Computed values

- FeRhNi2 in #25, at the lattice parameters of FeCoNi2: DFT (LDA) DOS within ~0.2 eV of EF 1.137 states/eV per atom, degree of spin polarisation around EF -7.53 %, maximum local spin moment 2.640 μ_B
- L10 NiFe: PW91 DOS within ~0.2 eV of EF 0.640 states/eV per atom, average band velocity magnitude at EF 4.646 10⁵ m/s, degree of spin polarisation around EF -41.39 %, maximum local spin moment 2.612 μ_B [lab value: Fe0.5Ni0.5 (alloy, Fm-3m): ordered moment = 2.54 μB (single crystal, for Fe, 300 K, disordered, neutron scattering)]
- Cd2AsCl in #166: PET-OMAD-S (machine-learned potential) heat of formation -0.33 eV per atom
- Rb5AgSe3 in #189: DFT (PBE) (remark: doubtful) hole effective mass mh* harmonically averaged over directions 2.500 m_0